DFT results

| formula | case | theory | remark | EC − EF at the interface that the polarisation points away from [eV] | electron Schottky barrier height with polarization pointing toward the interface [eV] | p-type SBH (polarization away from the interface) [eV] | hole barrier Φh at the interface with positive bound polarization charge [eV] |
|---|---|---|---|---|---|---|---|
| a shorted capacitor of wurtzite Al0.67Sc0.33N (0001) between Zr(0001) electrodes | 8 cation planes thick, ordered alloy with zigzag chains of the rarer cation, hcp Zr strained to fit the film, single domain | r2SCAN+rVV10 | the same calculation in HSE06 missed its lab check; an interface reacted | 0.31 | 0.34 | 2.92 | 2.90 |
| a shorted capacitor of polar (Pca21) Hf0.5Zr0.5O2 (001) on Ti-ended TiN(111) and under W(110) | 8 cation planes thick, ordered alloy, rock-salt TiN and bcc W strained to fit the film, abrupt single-domain model, polarization counted from cubic fluorite, polarized away from the top interface | LDA on r2SCAN+rVV10 geometries | the same calculation in HSE06 missed its lab check; the film became distorted at an interface | 1.06 | 0.38 | 2.88 | 3.57 |